DFT results

[DFT (PBEsol)] titanium monosilicide (space group Cmmm), uniaxial [001] strain of +0.8%: longest distance from Si to its first shell of neighbours = 2.805 Å, mean transverse strain = -0.298 %
[DFT (PBE)] C54 titanium disilicide, uniaxial [010] strain of +1.2%: longest distance from Si to its first shell of neighbours = 2.819 Å, mean transverse strain = -0.076 %
[DFT (PBEsol)] ordered Ge0.5Si0.5O2 (space group Cmmm), (001) biaxial strain, ε = +1%: longest distance from Si to its first shell of neighbours = 1.822 Å, strain normal to the (001) plane = -0.548 %
[DFT (PBEsol)] PtPdSi2 (space group Pmn2_1), (100) biaxial strain, ε = +2.4%: longest distance from Si to its first shell of neighbours = 2.828 Å, strain normal to the (100) plane = -3.121 %